r²SCAN with semicore states run on low-density amorphous structure of InGaZnO₄ at 5.53 grams per cubic centimetre, 24 In atoms, pristine, quenched model 7 (remark: such values missed their lab check, which had only other elements; a learned potential made the glass) finished: site-averaged absolute value of C_Q for ¹¹⁵In (all In sites) = 239 MHz, mean indium-115 quadrupolar coupling magnitude C_Q for the 15 atoms with 5 oxygen nearest neighbours = 255 MHz, mean indium-115 quadrupolar coupling magnitude C_Q for the 8 atoms with 6 oxygen nearest neighbours = 194 MHz